DFT results

1. MoSi2 (No. 139), W impurity, Δμ_i ≤ 0 and vacancy E_f ≥ 0 as the only bounds on the rich limits, no limits from other compounds: RPBE on r²SCAN geometries (remark: the same calculation in r2SCAN missed its lab check; may not be converged with the cell's size; this route is in doubt) Mo-rich equilibrium activation enthalpy of diffusion via V_Mo, with its most stable site as the zero of energy 9.79 eV, equilibrium activation energy Q for diffusion via Mo vacancies in the Si-rich limit, measured from its lowest-energy site 8.41 eV